{"formula": "FeO2", "sg": "I41/amd", "xc": "DFT (r2SCAN)", "largest atomic moment [μB]": 2.88, "magnetisation [T]": 0.00, "size of the spin polarisation at Fermi level [%]": 0.00, "lead of parallel spins over the best other order [meV per magnetic atom]": -20}
{"formula": "V2TiCr2O10", "sg": "P-1", "xc": "r2SCAN+U", "largest atomic moment [μB]": 2.40, "magnetisation [T]": 0.20, "lead of parallel spins over the best other order [meV per magnetic atom]": -4}
{"formula": "VTi4N3", "sg": "C2/m", "xc": "DFT (r2SCAN)", "largest atomic moment [μB]": 1.83, "magnetisation [T]": 0.00, "size of the spin polarisation at Fermi level [%]": 0.00, "lead of parallel spins over the best other order [meV per magnetic atom]": -117.2}
{"formula": "Fe2CoTeSe2", "sg": "Pmmn", "xc": "DFT (r2SCAN)", "largest atomic moment [μB]": 3.14, "magnetisation [T]": 0.00, "lead of parallel spins over the best other order [meV per magnetic atom]": -190}
{"formula": "Os3Mn2C", "sg": "P-6m2", "xc": "DFT (r2SCAN)", "largest atomic moment [μB]": 2.32, "magnetisation [T]": 0.00, "size of the spin polarisation at Fermi level [%]": 0.00, "lead of parallel spins over the best other order [meV per magnetic atom]": -135}
{"formula": "Sr2BiCdO6", "sg": "P21/c", "xc": "DFT (r2SCAN)", "largest atomic moment [μB]": 0.17, "magnetisation [T]": 0.08, "size of the spin polarisation at Fermi level [%]": 93, "lead of parallel spins over the best other order [meV per magnetic atom]": 21}
{"formula": "La2Ge", "sg": "I4/mmm", "xc": "DFT (r2SCAN)", "largest atomic moment [μB]": 0.13, "magnetisation [T]": 0.06, "size of the spin polarisation at Fermi level [%]": 8}
{"formula": "NiPtO3", "sg": "Pna21", "xc": "r2SCAN+U", "largest atomic moment [μB]": 1.65, "magnetisation [T]": 0.00, "lead of parallel spins over the best other order [meV per magnetic atom]": -9}
{"formula": "TiNbO2", "sg": "R-3m", "xc": "DFT (r2SCAN)", "remark": "the magnetic order is undecided", "largest atomic moment [μB]": 0.08, "magnetisation [T]": 0.03, "size of the spin polarisation at Fermi level [%]": 22, "lead of parallel spins over the best other order [meV per magnetic atom]": 1}
{"formula": "MnV", "sg": "Pm-3m", "xc": "DFT (r2SCAN)", "largest atomic moment [μB]": 2.62, "magnetisation [T]": 0.09, "size of the spin polarisation at Fermi level [%]": 6}
{"formula": "FeNi2F6", "sg": "Pbcn", "xc": "r2SCAN+U", "largest atomic moment [μB]": 3.48, "magnetisation [T]": 0.00, "lead of parallel spins over the best other order [meV per magnetic atom]": -17}
{"formula": "CrMg3Li6Ge2O12", "sg": "P1", "xc": "r2SCAN+U", "remark": "the magnetic order is undecided", "largest atomic moment [μB]": 1.54, "magnetisation [T]": 0.09, "lead of parallel spins over the best other order [meV per magnetic atom]": 0.0}
{"formula": "MnGe3O8", "sg": "Immm", "xc": "DFT (r2SCAN)", "largest atomic moment [μB]": 2.47, "magnetisation [T]": 0.00, "lead of parallel spins over the best other order [meV per magnetic atom]": -9}
{"formula": "PdMn2O6", "sg": "Pbcn", "xc": "r2SCAN+U", "largest atomic moment [μB]": 2.54, "magnetisation [T]": 0.00, "lead of parallel spins over the best other order [meV per magnetic atom]": -14}
{"formula": "MnRh2O4", "sg": "Pnma", "xc": "r2SCAN+U", "largest atomic moment [μB]": 4.24, "magnetisation [T]": 0.00, "lead of parallel spins over the best other order [meV per magnetic atom]": -19}
{"formula": "Ti5Pb3", "sg": "Cmcm", "xc": "DFT (r2SCAN)", "largest atomic moment [μB]": 0.76, "magnetisation [T]": 0.00, "size of the spin polarisation at Fermi level [%]": 0.00, "lead of parallel spins over the best other order [meV per magnetic atom]": -28}